DFT results

TiCuAl in P-6m2, neutral Al-on-Cu antisite, 36-atom cell, from the pure elements
functional: LDA
remark: doubtful: it includes the strain energy of another functional's geometry
ΔE_f: -0.60 eV

K₂AgAuTe₂ in P-6m2, #187, (11-20)-oriented surface, 7.0 Å film
functional: HSE06
computed minimum direct band gap: 2.225 eV

HfTaNb in P3m1, #156
functional: PBEsol
average DOS within approximately ±0.4 eV of the Fermi level: 1.263 states/eV per atom

Ba₂SrSn₂Sb₄ in C2/m, #12, (0 1 0)-oriented surface, 10.7 Å film
functional: HSE06
remark: doubtful: this k-mesh is coarse for a metal
ionisation energy: 3.33 eV

ordered Ba₀.₂₅Ca₀.₇₅Al₂ in Cm, #8, neutral Al vacancy defect (site 1 of 6), 36-atom cell, from the pure elements
functional: PBEsol
ΔE_f: 1.07 eV

Zr₂Pd₂Au in Cmcm, #63, (0 0 1)-oriented surface, 4.9 Å film
functional: PBEsol
work function: 4.03 eV

L12 Ni₃Fe, (3 1 1)-oriented surface, 4.2 Å film
functional: PBEsol+SOC
work function: 4.81 eV

SnGe₂N₄ in I-42d, #122, Bi on the Sn site, 1 in 4
functional: SCAN
net magnetic moment of the simulation cell (spin only): 0.926 Bohr magnetons
largest local spin magnetic moment μ_spin: 0.146 Bohr magnetons